Computed values

With DFT (PBEsol), we obtain for thorite (ThSiO₄) a phonon ⟨Γ/ω⟩ at 600 K (PBEsol, BTE) of 2.3 %, a lattice thermal conductivity along the least conductive direction at 600 K (BTE, PBEsol) of 6.67 W/m-K, a max/min anisotropy ratio of κ_lat at 600 K from Boltzmann transport calculations using the PBEsol functional of 1.21, a largest principal value of the PBEsol BTE lattice thermal conductivity tensor at 600 K of 8.05 W/m-K, a MFP above which phonons contribute half of κL at 600 K from the Boltzmann transport equation with PBEsol of 39.7 nm and a directionally averaged isotopically pure lattice thermal conductivity κ_lat at 600 K from the Boltzmann transport equation with the PBEsol functional of 7.14 W/m-K.